Calculations on LaNbO in P21/m with r2SCAN meta-GGA yield a density of 7.75 g/cm³, an energy above competing phases of 82 meV/atom, a cohesive energy of 6.36 eV/atom and a states at Fermi level of 0.70 per eV per atom. With r²SCAN+U, we obtain for Mg2FeOsO6 in R3 a density of 6.28 g/cm³ and an energy above competing phases of 17 meV/atom. With r²SCAN+rVV10, we obtain for Mn5AgAs2 in #139 a density of 7.13 g/cm³, an energy above competing phases of 162 meV/atom, a cohesive energy of 3.45 eV/atom and a states at Fermi level of 0.49 per eV per atom. With r²SCAN+rVV10, we obtain for SiSb4 in #11 (spin polarisation off) a density of 5.77 g/cm³, a cohesive energy of 3.15 eV/atom and a states at Fermi level of 0.075 per eV per atom. Calculations on GeSb2Se5 in #2 with r²SCAN+rVV10 yield a density of 5.28 g/cm³, an energy above competing phases of 5 meV/atom and a cohesive energy of 3.18 eV/atom. With r2SCAN meta-GGA, we obtain for YMnGa in #129 a density of 5.69 g/cm³, an energy above competing phases of -7 meV/atom, a cohesive energy of 3.91 eV/atom and a states at Fermi level of 0.46 per eV per atom. Calculations on FeSc2Al2O6N in #186 with r²SCAN+U yield a density of 4.03 g/cm³ and an energy above competing phases of 68 meV/atom. Calculations on Zr2Mo2Si in #129 with r2SCAN meta-GGA yield a density of 7.54 g/cm³, an energy above competing phases of 298 meV/atom, a cohesive energy of 5.69 eV/atom and a states at Fermi level of 0.30 per eV per atom. Calculations on Pb5O4 in #59 with r²SCAN+rVV10 yield a density of 9.64 g/cm³, an energy above competing phases of 13 meV/atom, a cohesive energy of 4.11 eV/atom and a states at Fermi level of 0.06 per eV per atom. With r2SCAN meta-GGA, we obtain for Ta3FeRu4 in Pbam a density of 13.85 g/cm³, an energy above competing phases of 90 meV/atom, a cohesive energy of 7.00 eV/atom and a states at Fermi level of 0.41 per eV per atom. With r²SCAN+rVV10, we obtain for MgSe in #215 a density of 3.02 g/cm³, an energy above competing phases of 182 meV/atom and a cohesive energy of 3.55 eV/atom. Experiment gives MgSe (phase not stated) a density of 4.21 g/cm³ and a cohesive energy of 662 kJ/mol, or 3.43 eV per atom (heats of formation). Calculations on PdTaBO6 in P21/c with r2SCAN meta-GGA yield a density of 6.72 g/cm³, an energy above competing phases of 99 meV/atom and a cohesive energy of 5.93 eV/atom.